1. α-cristobalite SiO2(101) with 4.9 single silanols per nm², band of the C-O stretch of O bonded to C and Hf (mixed with the Si-O stretch of O bonded to Hf and Si; the lower in wavenumber of 2 such; one mode per cell) at the reacting site after the step O-HfCl3* + iPrOH → O-HfCl2(OiPr)* + HCl (earlier: HfCl4 binds at O-H and loses Cl as HCl), 1.6 nm² cell: DFT (PBEsol) (remark: such values missed their lab check in r2SCAN+rVV10; another conformer than in r2SCAN+rVV10; the product may have lower forms) harmonic wavenumber 1012 cm-1